Task: estimate the r2SCAN with semicore states result for an In atom (bonded to 6 O at 2.12 to 2.36 Å) in amorphous In-Ga-Zn oxide (In:Ga:Zn = 1:1:2) (defect-free, quenched sample 8) (remark: such values missed their lab check, which had only other elements; a learned potential made the glass; the sign means little, as η is near 1).
Answer: ¹¹⁵In NQCC (C_Q) -166 MHz